baddeleyite-type HfO2, H-Sn pair (H_i–Sn_Hf), defect charge of -1 / r2SCAN meta-GGA (remark: such values missed their lab check, which had only other elements; the frozen core may make Hf's shifts 10 to 20% too large) / initial-state chemical shift of the hafnium 4f binding energy for one atom 2.0 Å from the centre of the defect, referenced to the perfect lattice -0.31 eV / initial-state chemical shift of the hafnium 4f binding energy for one atom 2.1 Å from the centre of the defect, referenced to the perfect lattice -0.23 eV / initial-state chemical shift of the hafnium 4f binding energy for one atom 3.8 Å from the centre of the defect, referenced to the perfect lattice -0.31 eV / initial-state chemical shift of the hafnium 4f binding energy for one atom 4.2 Å from the centre of the defect, referenced to the perfect lattice -0.46 eV